Simulation summary

Sc3CoZn2 [P4/mmm], neutral Sc vacancy (next to 4 Co, 6 Sc and 4 Zn), 24-atom cell by GGA-PBEsol (remark: doubtful) => net spin moment of the cell 0.000 μB
kesterite CZTS, Cr replacing Zn, substituted fraction x = 1/4 by PBEsol+SOC => net spin moment of the cell 3.926 μB, largest spin moment on one atom 3.416 μB, largest orbital moment on one atom, in size 0.036 μB
Ca4GeN8Sn3 [R-3m, rhombohedral], In replacing Sn, substituted fraction x = 1/6 by r²SCAN => net spin moment of the cell 1 μB, largest spin moment on one atom 0.165 μB
Al2As3B [I-4m2, tetragonal], Si replacing B, substituted fraction x = 1/5 by HSE (remark: doubtful) => net spin moment of the cell 0.250 μB, largest spin moment on one atom 0.024 μB
ilmenite-type zinc metatitanate, vanadium replacing Zn, 7.14% V substitution by LDA => net spin moment of the cell 3 μB, largest spin moment on one atom 2.582 μB
In3Ga2Al3N8 [Cmm2], Zn substituting for Ga (site 2 of 2), 1 in 4 by r²SCAN (remark: doubtful) => net spin moment of the cell 0.332 μB, largest spin moment on one atom 0.105 μB
LuGaB2O6 [R-3], N substituting for O, 8.33% N by r2SCAN+rVV10 => net spin moment of the cell 1 μB, largest spin moment on one atom 0.504 μB
osmium tetrachloride (OsCl4) [Cmmm, orthorhombic], Bi replacing Os, substituted fraction x = 1/6 by rVV10 => net spin moment of the cell 3 μB, largest spin moment on one atom 1.285 μB
AlAs2In2P [P1, triclinic], Si replacing Al (next to 4 As), substituted fraction x = 1/4 by PBEsol+D3(BJ) (remark: doubtful) => net spin moment of the cell 0.001 μB, largest spin moment on one atom 0.000 μB
hexagonal germanium dioxide, Ni replacing Ge, 11.1% Ni substitution by LDA => net spin moment of the cell 4 μB, largest spin moment on one atom 1.992 μB
Sr2Ti3O8 [C2/m], Ta substituting for Ti (site 2 of 2), 1 in 6 by r2SCAN-L => net spin moment of the cell 1 μB, largest spin moment on one atom 0.497 μB
α-cristobalite SiO2 [P41212], C substituting for O, 12.5% C by PBEsol+D3 => net spin moment of the cell 2 μB, largest spin moment on one atom 0.542 μB
USeO5 [P21/m], N substituting for O (site 1 of 3), 1 in 20 by mBEEF => net spin moment of the cell 1.002 μB, largest spin moment on one atom 0.619 μB
AlBN2 [P-4m2, tetragonal], neutral vacant N site (next to 2 Al and 2 B), supercell of 32 atoms by r²SCAN (remark: doubtful) => net spin moment of the cell 0.499 μB, largest spin moment on one atom 0.105 μB
Al3As2InP2 [P-4m2, tetragonal], Si replacing Al (next to 2 As and 2 P), substituted fraction x = 1/12 by HSE (remark: doubtful: the k-mesh, or the interpolation on it, may be too coarse) => net spin moment of the cell 0.500 μB, largest spin moment on one atom 0.058 μB
scandium vanadate (ScVO4) [C2/c, monoclinic], Hf replacing Sc, substituted fraction x = 1/4 by r²SCAN => net spin moment of the cell 0.999 μB, largest spin moment on one atom 0.470 μB
double perovskite CoLa2O6Pt, neutral H interstitial, supercell of 40 atoms by r2SCAN+rVV10 => net spin moment of the cell 11 μB, largest spin moment on one atom 2.542 μB
MgSe [R3m], I substituting for Se (site 3 of 3), 1 in 12 by r²SCAN => net spin moment of the cell 1 μB, largest spin moment on one atom 0.050 μB
NiWO4 [P2/c], As substituting for W, 12.5% As by BEEF-vdW (remark: not the ground state) => net spin moment of the cell 15.06 μB, largest spin moment on one atom 1.534 μB
Sc5GaN6 (scandium gallium nitride) [Pmmm, orthorhombic], C replacing N (site 2 of 4), substituted fraction x = 1/24 by GGA-PBEsol (remark: doubtful) => net spin moment of the cell 0.131 μB, largest spin moment on one atom 0.042 μB
FInO4W [C2/m, monoclinic], P replacing O (site 1 of 3), substituted fraction x = 1/16 by PBEsol+SOC => net spin moment of the cell 0.999 μB, largest spin moment on one atom 0.332 μB, largest orbital moment on one atom, in size 0.003 μB
ordered InP0.4Sb0.6 [Cm, monoclinic], Pb replacing In (site 3 of 5), substituted fraction x = 1/15 by LDA (remark: doubtful) => net spin moment of the cell 0.078 μB, largest spin moment on one atom 0.008 μB
IORb3 [Pm-3m, cubic], S replacing I, substituted fraction x = 1/8 by r²SCAN => net spin moment of the cell 1 μB, largest spin moment on one atom 0.138 μB
ScSb3Se6 [Cm], neutral Sb vacancy (site 1 of 3), 30-atom cell by r2SCAN0 (remark: doubtful) => net spin moment of the cell 1 μB, largest spin moment on one atom 0.131 μB
FrZnAs [P63/mmc], In substituting for Zn, 1 in 8 by GGA-PBEsol (remark: doubtful) => net spin moment of the cell 0.111 μB, largest spin moment on one atom 0.010 μB
InGa2AlAs4 (indium gallium aluminum arsenide) [Pmm2, orthorhombic], neutral vacant As site (next to 2 Al and 2 In), supercell of 32 atoms by r2SCAN+D3(BJ)-ATM => net spin moment of the cell 0.926 μB, largest spin moment on one atom 0.109 μB
Mg2BeCdS4 (magnesium beryllium cadmium sulfide) [R3m, rhombohedral], In replacing Cd (site 1 of 2), substituted fraction x = 1/6 by r²SCAN => net spin moment of the cell 1 μB, largest spin moment on one atom 0.230 μB
potassium uranate (K2UO4) [Cmmm, orthorhombic], Nb replacing U, 12.5% Nb substitution by GGA-PBEsol => net spin moment of the cell 0.992 μB, largest spin moment on one atom 0.147 μB
MgV2O5 (magnesium vanadium oxide) [Cmcm, orthorhombic], W replacing vanadium, substituted fraction x = 1/12 by TASK => net spin moment of the cell 13 μB, largest spin moment on one atom 1.261 μB
Al3As2In4Sb5 [Cm, monoclinic], Pb replacing In (site 3 of 4), substituted fraction x = 1/12 by AM05 (remark: doubtful) => net spin moment of the cell 0.002 μB, largest spin moment on one atom 0.000 μB
β-NaFeO2-type magnesium silicon nitride, Ir replacing Si, substituted fraction x = 1/8 by optB88-vdW => net spin moment of the cell 1 μB, largest spin moment on one atom 0.496 μB
Br2N3S2V [P-1, triclinic], neutral vacant N site (site 1 of 3), supercell of 32 atoms by LDA => net spin moment of the cell 1.002 μB, largest spin moment on one atom 0.590 μB